Simulation summary

Task: estimate the r2SCAN result for neutral H in an interstitial position (H_i) in PdGaO2 (palladium gallium oxide) [P6_3/mmc, No. 194] (32-atom supercell, referenced to the pure elements).
Answer: energy of formation -0.11 eV

Q: What does N12 give for a neutral Bi-site vacancy (V_Bi) (site 1 of 2) in Ba8Bi5Se (barium bismuth selenide) [I-4, No. 82] (28-atom supercell, referenced to the pure elements) (remark: doubtful: it includes the strain energy of another functional's geometry)?
A: The energy of formation is 1.23 eV.

Q: What does rev-vdW-DF2 give for a neutral Te vacancy (site 1 of 3) in WMo2Te6 [P-6m2] (36-atom cell, from the pure elements)?
A: The energy of formation is 2.85 eV.

Task: estimate the r2SCAN result for neutral interstitial Au (Au_i) in NaAuPbSe2 (sodium gold lead selenide) [P-1, No. 2] (30-atom supercell, referenced to the pure elements).
Answer: energy of formation 1.62 eV

Task: estimate the BEEF-vdW result for a neutral Ge-on-Si antisite (site 3 of 4) in Si4GeSn3 [P3m1] (32-atom cell, from the pure elements) (remark: doubtful: it includes the strain energy of another functional's geometry).
Answer: energy of formation -0.10 eV

Q: What does HSE06 give for a neutral Bi-site vacancy (V_Bi) in K2NaBi intermetallic [P6_3/mmc, No. 194] (32-atom supercell, referenced to the pure elements) (remark: doubtful: it includes the strain energy of another functional's geometry)?
A: The energy of formation is 2.61 eV.

Task: estimate the r2SCAN-L result for neutral Cu in an interstitial position (Cu_i) in Ga2PbBr6 (gallium lead bromide) [R3, No. 146] (36-atom supercell, referenced to the pure elements) (remark: doubtful: it includes the strain energy of another functional's geometry).
Answer: energy of formation 2.33 eV

Q: What does SOGGA give for a neutral Hf-site vacancy (V_Hf) in HfPt6Cu intermetallic [P4/mmm, No. 123] (32-atom supercell, referenced to the pure elements) (remark: doubtful: it includes the strain energy of another functional's geometry)?
A: The energy of formation is 6.29 eV.

Task: estimate the r2SCAN result for a neutral Pt-site vacancy (V_Pt) in PtNiAl2 intermetallic [I-4m2, No. 119] (36-atom supercell, referenced to the pure elements).
Answer: energy of formation 2.53 eV

Task: estimate the PET-OMat-S (machine-learned potential) result for a neutral Sr vacancy (next to 12 Pt and 4 Sr) in Sr3YPt8 [Cm] (36-atom cell, from the pure elements).
Answer: energy of formation 1.55 eV

Q: What does PBEsol give for a neutral Rh-site vacancy (V_Rh) in Mg2NbRh4In intermetallic [P4/mmm, No. 123] (32-atom supercell, referenced to the pure elements)?
A: The energy of formation is 2.00 eV.

Q: What does PBEsol give for a neutral Te-site vacancy (V_Te) (site 2 of 6) in Cd2HgZn3Te6 (cadmium mercury zinc telluride) [Pm, No. 6] (24-atom supercell, referenced to the pure elements)?
A: The energy of formation is 2.58 eV.